Formula & Space group & System & Functional & Result \\
\hline
3R-molybdenum(IV) selenide & R3m & nitrogen atom occupying a selenium lattice site & the study of a defect (r²SCAN+rVV10, against HSE06's band edges) & defect's formation energy in mid-gap, under the growth that favours it 1.16 eV; defect's formation energy in mid-gap on its cheapest site, under the growth that favours it 1.16 eV \\
Bi$_2$GeS$_4$ & R-3m & interstitial carbon atom & the study of a defect (r²SCAN+rVV10, against HSE06's band edges) & defect's formation energy in mid-gap, under the growth that favours it 1.31 eV; interstitial's formation energy in mid-gap, from its element 1.31 eV \\
arsenic(II) sulfide & C2/c & interstitial sodium atom & the study of a defect (r²SCAN+rVV10, against HSE06's band edges) & defect's formation energy in mid-gap, under the growth that favours it 1.25 eV; interstitial's formation energy in mid-gap, from its element -0.98 eV \\
gamma-YDS & - & interstitial lithium atom & the study of a defect (r²SCAN, against HSE06's band edges, with one trapped carrier's self-interaction removed) & defect's formation energy in mid-gap, under the growth that favours it 0.02 eV; interstitial's formation energy in mid-gap, from its element -1.26 eV \\
Cu$_2$CdGeTeS$_3$ & Cm & antimony atom occupying a sulfur lattice site & the study of a defect (r²SCAN, against HSE06's band edges) & defect's formation energy in mid-gap, under the growth that favours it 1.46 eV; defect's formation energy in mid-gap on its cheapest site, under the growth that favours it 1.46 eV \\
erbium vanadate & I4$_1$/a & interstitial hydrogen atom & the study of a defect (r²SCAN, against HSE06's band edges) & defect's formation energy in mid-gap, under the growth that favours it 0.41 eV \\
Sn$_5$W$_8$O$_{22}$ & P6$_3$/m & molybdenum atom occupying a tungsten lattice site & the study of a defect (r²SCAN, against HSE06's band edges, with one trapped carrier's self-interaction removed) & defect's formation energy in mid-gap, under the growth that favours it 0.03 eV \\
WMoO6 & Amm2 & Ta on Mo's site & the study of a defect (r²SCAN, against HSE06's band edges) & defect's formation energy in mid-gap, under the growth that favours it 1.49 eV \\
monoclinic arsenic(III) selenide & - & tin atom occupying an arsenic lattice site & the study of a defect (r²SCAN+rVV10, against HSE06's band edges) & defect's formation energy in mid-gap, under the growth that favours it 0.76 eV \\
rock-salt barium monoxide & Fm-3m & interstitial magnesium atom & the study of a defect (r²SCAN, against HSE06's band edges) & defect's formation energy in mid-gap, under the growth that favours it -0.40 eV; interstitial's formation energy in mid-gap, from its element -0.89 eV \\
ordered Cu$_2$Hg$_{0.6}$Zn$_{0.4}$SnS$_4$ & C2 & interstitial hydrogen atom & the study of a defect (r²SCAN, against HSE06's band edges) & defect's formation energy in mid-gap, under the growth that favours it 1.25 eV \\
beta′-Mg$_9$Si$_5$ & - & interstitial lithium atom & the study of a defect (r²SCAN, against HSE06's band edges) & defect's formation energy in mid-gap, under the growth that favours it 0.96 eV; interstitial's formation energy in mid-gap, from its element 0.54 eV \\
fergusonite lutetium orthoniobate & - & tin atom occupying a lutetium lattice site & the study of a defect (r²SCAN, against HSE06's band edges) & defect's formation energy in mid-gap, under the growth that favours it 0.25 eV \\
ordered Mg$_{0.75}$Hg$_{0.25}$S & P-43m & interstitial boron atom & the study of a defect (r²SCAN, against HSE06's band edges, with one trapped carrier's self-interaction removed) & defect's formation energy in mid-gap, under the growth that favours it 1.86 eV; interstitial's formation energy in mid-gap, from its element 1.34 eV \\
SrY2O4 & Pnma & Ca on Y's site & the study of a defect (r²SCAN, against HSE06's band edges, with one trapped carrier's self-interaction removed) & defect's formation energy in mid-gap, under the growth that favours it -0.39 eV \\
ZnBeGe$_2$N$_4$ & I-4 & cobalt atom occupying a germanium lattice site & the study of a defect (r²SCAN, against HSE06's band edges) & defect's formation energy in mid-gap, under the growth that favours it 3.21 eV; defect's formation energy in mid-gap on its cheapest site, under the growth that favours it 3.21 eV \\